With PET-OMAD-S (machine-learned potential), we obtain for PdAu2AgCu2Sn2 [Pm] a transverse speed of sound in a polycrystal of 1.488 km/s and an elastic Debye temperature of 196.7 K.
With MACE-MPA-0 (machine-learned potential), we obtain for ordered In0.5AlGa0.5O3 [Cm, monoclinic] a volume of 11.3 Å³/atom.
With GGA-PBE, we obtain for BaPbO3 [Imma] a formation energy of -1.72 eV/atom.
With HSE06@PBE, we obtain for the (11-20) surface of ZnSiN2 [P3m1] (4.6 Å film) an electron affinity of 4.02 eV.
Calculations on Al4Ti [C2/m, monoclinic] with GGA-PBE yield a density of states within about 0.2 eV of the Fermi level of 0.496 states/eV per atom.
Calculations on the point defect Pb(Ti) in HfTi2CN2 [I4/mmm, tetragonal] (sublattice concentration 1/10) with r2SCAN meta-GGA (remark: doubtful: it includes the strain energy of another functional's geometry) yield a substitution energy of 7.77 eV.
With MS2, we obtain for TiO2 [P6_222, hexagonal] a calculated band gap of 3.90 eV. When TiO2 (TiO2(B)) is measured, the band gap is 3.0 eV (n-type).
With GGA-PBE, we obtain for ordered Ba0.25Sr0.75Si2 [R32, rhombohedral] a transverse speed of sound in a polycrystal of 2.997 km/s and an elastic Debye temperature of 343.8 K.
Calculations on the point defect V(Ge) (q = 0) in GeSi2N4 [Cc, monoclinic] (supercell size: 28 atoms) with TPSS yield a calculated widest gap near the Fermi level of 2.226 eV and a calculated gap between filled and empty levels of 0.037 eV.
With GGA-PBE, we obtain for the (110) surface of half-Heusler LuPtBi [F-43m] (9.2 Å film) an electron affinity of 3.57 eV.
Calculations on a two-dimensional (2D) nanosheet of beta-InSe [P6_3/mmc, hexagonal] (2L) with r2SCAN+D3(BJ)-ATM yield an ionization potential of 5.92 eV.
With HSE06 hybrid DFT, we obtain for a (11-20)-oriented surface of VGaC2 [P6_3mc, hexagonal] (5.0 Å thick film) an electron affinity of 3.86 eV.
With r2SCAN meta-GGA, we obtain for AlIn2NSb2 [I-4m2, tetragonal] a density of states within about 0.2 eV of the Fermi level of 0.266 states/eV per atom.
Calculations on ordered SnS0.75Se0.25 [Pm, monoclinic] with DFT-LDA (remark: doubtful: it includes the strain energy of another functional's geometry) yield a formation energy of -0.46 eV/atom.
Calculations on a (001)-oriented surface of NiCoFe2 [Cmcm, orthorhombic] (8.2 Å thick film) with GGA-PBEsol yield a work function of 4.82 eV.
Calculations on ordered Ga0.375Al0.625Sb0.25As0.75 [Cm, monoclinic] with PET-OMat-S+D3(BJ) (machine-learned potential) yield a volume of 24.3 Å³/atom.
Calculations on zinc-blende GaP with GGA-PBE yield a lattice constant a of 5.506 Å, a density of 4.008 g/cm³, a mean distance to the nearest neighbour of 2.384 Å and a mean distance from P to its 4 nearest neighbours of 2.384 Å. Experimentally, it has a = 5.45 Å (300 K) and a density of 4130 kg/m³ (cubic -43m).
With PBE+D3(BJ), we obtain for a two-dimensional (2D) nanosheet of Mo2NbS3Se3 [Cm, monoclinic] (number of layers: 1) a cleavage energy of 0.61 J/m2.
Calculations on the point defect Al(Si) (site 2 of 2) in MoSiC2 [P3m1, trigonal] (sublattice concentration 1/8) with PET-OMAD-S (machine-learned potential) yield a substitution energy of 0.75 eV.
With SevenNet-0 (machine-learned potential), we obtain for In10Ta9Hf3 [C2/m, monoclinic] a formation energy of 0.11 eV/atom.
With WC, we obtain for the point defect Ag(Sb) (q = 0) in beta-MgAgSb (supercell size: 24 atoms) a density of states within about 0.4 eV of the Fermi level of 0.313 states/eV per atom.
With GGA-PBEsol, we obtain for the (11-20) surface of Al2PAs [P3m1] (7.9 Å film) an ionization potential of 5.70 eV.
Calculations on MgSr3Se4 [Pm-3m, cubic] with GGA-PBEsol yield a transverse speed of sound in a polycrystal of 2.587 km/s and an elastic Debye temperature of 281.5 K.
Calculations on a (11-20)-oriented surface of FeCo [P-6m2, hexagonal] (6.2 Å thick film) with r2SCAN meta-GGA yield a density of states within about 0.2 eV of the Fermi level of 0.675 states/eV per atom and a largest spin moment on one atom of 3.081 μB.